First-principles data

[Cu(C2H8N2)3]2+ (solvent: water), octahedral, doublet, ligand bound by 6 amine N; ligand, in any protonation state: ethylenediamine / B3LYP-D4/C-PCM with no outer waters / bond length r(N-H) at the H bearing the most positive charge 1.022 angstrom / zero point energy EZP 901.7 kJ mol⁻¹ / coordination number of copper 6